SG4 run on BaCuIn (P-6m2) finished: mean atomic volume = 28.6 Å³ per atom
r²SCAN+rVV10 run on LaCoAgSi₂ (F222, no. 22) finished: mean atomic volume = 18.0 Å³ per atom
CHGNet 0.3.0 (machine-learned potential) run on AgPd (P4/nmm, no. 129), 4 + 4 superlattice finished: mean atomic volume = 16.6 Å³ per atom
PBEsol run on BaIrNiCu (R3m, no. 160), -0.8% biaxial strain in the (0001) plane finished: mean atomic volume = 20.2 Å³ per atom